Calculated properties

- an O vacancy near the interface of amorphous HfO2 on monolayer WS2, 6.1 Å into the amorphous HfO2 from interface 1, at a site bonded to 3 Hf: HISS (remark: one site in one model; one charge is only metastable; the same calculation in HSE06 missed its lab check) transition level above valence band of monolayer WS2 (+1/0) 2.96 eV